First-principles data

1. short-circuited metal-insulator-metal stack (metal: Pt(111), insulator: wurtzite Al0.67Sc0.33N(0001)), 8 cation planes, ordered alloy, rarer cation in zigzag chains, fcc Pt strained to fit, abrupt single-domain slab, top electrode terminated by an Ta plane in place of its first Pt plane, P pointing away from the top interface: PBEsol on r²SCAN+rVV10 geometries (remark: not checked against measurements; an electrode reconstructed) shift of the top interface's electron barrier from the unmodified interface's -0.96 eV
2. wurtzite-type Al0.67Sc0.33N(0001) capacitor with Ti-terminated TiN(111) electrodes at zero bias, N = 8 cation planes, zigzag-chain ordered alloy, rock-salt TiN electrodes strained to the film, abrupt, single domain, Ta monolayer in place of the first-plane electrode metal at the top interface, polarization pointing toward the bottom interface: PBEsol on r²SCAN+rVV10 geometries (remark: not checked against measurements; the electrode is strained by up to 5.6%; an electrode reconstructed) shift of the top interface's electron barrier from the unmodified interface's -0.04 eV